{"compound": "(001) orthorhombic ZrInSn surface", "space_group": "Cmcm, #63", "system": "d_slab = 8.3 Å", "method": "LDA", "near-Fermi-level density of states (DOS, window half-width ≈ 0.2 eV) [states/eV per atom]": 0.741}
{"compound": "LuHCl", "system": "neutral Cl vacancy in a sheet, 24-atom cell", "method": "HSE06", "computed gap between the highest occupied and lowest unoccupied levels [eV]": 0.000}
{"compound": "Ti2ZnN MAX phase", "system": "Ta_Ti defect, substituted fraction x = 1/16", "method": "PBEsol", "substitutional energy [eV]": 0.89}
{"compound": "tetragonal CuHg2GaSe4", "space_group": "I-42m, #121", "system": "neutral V_Cu defect, 32-atom host supercell, chemical potentials taken from the elemental phases", "method": "LDA", "remark": "doubtful: it includes the strain energy of another functional's geometry", "formation energy E_f [eV]": 0.50}
{"compound": "monoclinic Rb2WClI3Br2", "space_group": "Cm, #8", "method": "LAK", "remark": "doubtful: it includes the strain energy of another functional's geometry", "formation energy per atom [eV/atom]": -1.18}
{"compound": "Ta2NbWS8", "space_group": "P3m1", "system": "neutral S vacancy (site 8 of 8), 48-atom cell", "method": "rVV10", "near-Fermi-level density of states (DOS, window half-width ≈ 0.4 eV) [states/eV per atom]": 0.564}
{"compound": "tetragonal Sn3Ge2Si", "space_group": "I-4m2, #119", "method": "PET-OMat-S (machine-learned potential)", "Voigt–Reuss–Hill shear modulus [GPa]": 29.52, "Young's modulus E in the Hill approximation [GPa]": 73.26, "elastic constant C11 [GPa]": 91.57, "elastic constant C12 [GPa]": 16.41, "elastic constant C13 [GPa]": 33.55, "elastic constant C33 [GPa]": 73.91}
{"compound": "(001) tetragonal Np2Se5 surface", "space_group": "P4_2/nmc, #137", "system": "d_slab = 5.2 Å", "method": "optB86b-vdW+SOC", "remark": "doubtful: the k-mesh, or the interpolation on it, may be too coarse", "maximum local spin moment [μB]": 3.244}
{"compound": "InAl4PSb4", "space_group": "I-4", "system": "(100) surface, 19.2 Å film", "method": "HSE12", "valence band maximum below the vacuum level [eV]": 5.48}
{"compound": "rhombohedral Sc4NiCu2Ga", "space_group": "R-3m, #166", "method": "PET-OMat-S (machine-learned potential)", "bulk modulus B [GPa]": 89}
{"compound": "monoclinic Sc4GeO8", "space_group": "C2/m, #12", "method": "rigid-ion Morse (force field)", "mean atomic volume [Å³/atom]": 13.0}
{"compound": "Ta2VO6", "space_group": "P42/mnm", "system": "W substituting for Ta, 1 in 8", "method": "r2SCAN+rVV10", "remark": "not the ground state", "substitutional energy [eV]": 3.52}
{"compound": "(110) orthorhombic Sc2NiIn2Sn4 surface", "space_group": "Cmmm, #65", "system": "d_slab = 12.4 Å", "method": "LDA", "near-Fermi-level density of states (DOS, window half-width ≈ 0.2 eV) [states/eV per atom]": 0.511}
{"compound": "LaZnAsN", "space_group": "R3m", "system": "(11-20) surface, 5.9 Å film", "method": "AM05", "computed band-gap energy [eV]": 0.00}
{"compound": "K2Po", "space_group": "Fm-3m", "method": "HSE06", "computed largest spacing between adjacent energy levels near the Fermi level [eV]": 2.356, "computed gap between the highest occupied and lowest unoccupied levels [eV]": 2.356}
{"compound": "Ti2Ni", "space_group": "I4/mmm", "system": "(001) surface, 14.4 Å film", "method": "PBEsol+SOC", "net magnetic moment μ [Bohr magnetons per atom]": 0.38}